When the band of the O-H stretch of hydrogen-bonded OH bonded to Si (3 modes per cell) at the reacting site after the step O-H* + HfCl4 → O-HfCl3* + HCl on α-quartz SiO2(0001) with 9.7 geminal silanols per nm² (1.4 nm² cell) is calculated with r2SCAN+rVV10 (remark: such values missed their lab check in r2SCAN+rVV10; the product may have lower forms), the intensity-weighted centroid of the harmonic frequencies is 3348 cm^-1 and the harmonic wavenumber with deuterium substituted for hydrogen is 2445 cm^-1.